First-principles data

When Ti (P63/mmc) is measured, the bulk modulus is 105.1 GPa (300 K). When fcc titanium is calculated with PET-OMat-S (machine-learned potential), the incompressibility is 85 GPa.
We ran DFT (PBE) on SiGeO4 (F-43m) and found that its E_form is -2.04 eV/atom.
When PtCoNiSi6 (I4mm) (at 6 gigapascals) is calculated with DFT (PBEsol), the calculated bandgap is 0.00 eV.
When ZrSnHf2Si4O16 (Immm) ((001)-plane biaxial strain: -2.4%) is calculated with HSE06@PBE, the calculated minimum direct band gap is 4.213 eV.
We ran PBE+D3(BJ) on TaAsCl (R3m) (at 0.5 GPa) and found that its atomic volume is 19.1 A^3/atom.
When Si3GeSn2 (Imm2) (+1.5% uniaxial strain along [010]) is calculated with DFT (PBE), the DOS near E_F (about ±0.2 eV) is 0.110 states/eV per atom, the strain energy E_s is 1.598 meV/atom and the axial stress under uniaxial loading (tensile positive) is 1.240 GPa.
When BiTaSe4 (I41/a) is calculated with DFT (PBE), the crystallographic density D_x is 6.893 g/cm^3, the mean NN distance is 2.526 Å, the a-axis length is 6.618 Å, the unit-cell parameter c is 15.53 Å and the shortest interatomic distance involving Bi is 3.021 Å.
When MgAl2TiO6 (R-3) is calculated with DFT (PBEsol), the atomic volume is 9.9 A^3/atom.